Calculated properties

| Crystal | Symmetry | System | Method | Result |
|---|---|---|---|---|
| monoclinic AuCa$_{2}$Cu | P2$_{1}$/m | gold-197 Mössbauer spectra | DFT-r2SCAN | QS(Au) 1.74 mm/s; principal component of the electric field gradient at the gold site 15.1 ×10²¹ V/m²; (V$_{xx}$ − V$_{yy}$)/V$_{zz}$ at the Au site 0.71 |
| tetragonal Al$_{2}$IrPd | P4/mmm | iridium-193 Mössbauer spectra | DFT-r2SCAN | QS(Ir) 1.46 mm/s; principal component of the electric field gradient at the iridium site 9.45 ×10²¹ V/m²; (V$_{xx}$ − V$_{yy}$)/V$_{zz}$ at the Ir site 0.00 |
| tetragonal IrRh$_{3}$Y$_{4}$ | P4/mmm | iridium-193 Mössbauer spectra | DFT-r2SCAN | QS(Ir) 0.10 mm/s |
| tetragonal IrPdPt$_{6}$ | P4/mmm | iridium-193 Mössbauer spectra | DFT-r2SCAN | QS(Ir) 0.10 mm/s; principal component of the electric field gradient at the iridium site 0.64 ×10²¹ V/m²; (V$_{xx}$ − V$_{yy}$)/V$_{zz}$ at the Ir site 0.00 |
| monoclinic As$_{4}$Au | P2$_{1}$/c | gold-197 Mössbauer spectra | DFT-r2SCAN | QS(Au) 1.37 mm/s; principal component of the electric field gradient at the gold site 11.5 ×10²¹ V/m²; (V$_{xx}$ − V$_{yy}$)/V$_{zz}$ at the Au site 0.90 |
| Ag6AuBi | P4/mmm | 197Au Mössbauer spectrum | DFT-r2SCAN | QS(Au) 0.39 mm/s; principal component of the electric field gradient at the gold site 3.69 ×10²¹ V/m²; (V$_{xx}$ − V$_{yy}$)/V$_{zz}$ at the Au site 0.00 |
| LaY2Mg3RhIr2 | Amm2 | 193Ir Mössbauer spectrum | DFT-r2SCAN | QS(Ir) 2.59 mm/s; principal component of the electric field gradient at the iridium site 15.3 ×10²¹ V/m²; (V$_{xx}$ − V$_{yy}$)/V$_{zz}$ at the Ir site 0.78 |
| orthorhombic Co$_{14}$FeIr | Amm2 | iridium-193 Mössbauer spectra | DFT-r2SCAN | QS(Ir) 0.91 mm/s; principal component of the electric field gradient at the iridium site 5.59 ×10²¹ V/m²; (V$_{xx}$ − V$_{yy}$)/V$_{zz}$ at the Ir site 0.58 |
| monoclinic AuBi$_{2}$Pd$_{4}$ | C2/m | gold-197 Mössbauer spectra | DFT-r2SCAN | QS(Au) 1.20 mm/s; principal component of the electric field gradient at the gold site 10.0 ×10²¹ V/m²; (V$_{xx}$ − V$_{yy}$)/V$_{zz}$ at the Au site 0.92 |
| tetragonal As$_{2}$AuPu | P4/nmm | gold-197 Mössbauer spectra | DFT-r2SCAN | QS(Au) 0.20 mm/s; principal component of the electric field gradient at the gold site 1.89 ×10²¹ V/m²; (V$_{xx}$ − V$_{yy}$)/V$_{zz}$ at the Au site 0.00 |
| hexagonal Au$_{3}$CuIn$_{3}$Pd$_{2}$ | P$\bar{6}$2m | gold-197 Mössbauer spectra | DFT-r2SCAN | QS(Au) 0.40 mm/s; principal component of the electric field gradient at the gold site 3.77 ×10²¹ V/m²; (V$_{xx}$ − V$_{yy}$)/V$_{zz}$ at the Au site 0.03 |
| orthorhombic AuRhTi | Cmcm | gold-197 Mössbauer spectra | DFT-r2SCAN | QS(Au) 1.45 mm/s; principal component of the electric field gradient at the gold site 12.3 ×10²¹ V/m²; (V$_{xx}$ − V$_{yy}$)/V$_{zz}$ at the Au site 0.83 |